Calculated properties

We ran r²SCAN molecular dynamics on the recoil ejection of Se from the surface of WSe2 monolayer (θ = 50° from the outward normal, φ random over open azimuths, highest atom Se with 3 Se-W surface bonds, E_R = 7.022 eV, 1.51 nm² cell, T = 0 K, one trajectory) and found that its selenium height increase Δh at 21.75 fs is 0.53 Å, its selenium height increase Δh at 52.2 fs is 1.05 Å, its selenium height increase Δh at 91.16 fs is 1.57 Å, its selenium height increase Δh at 127.16 fs is 2.01 Å, its selenium height increase Δh at 175.16 fs is 2.56 Å and its selenium height increase Δh at 217.16 fs is 3.01 Å.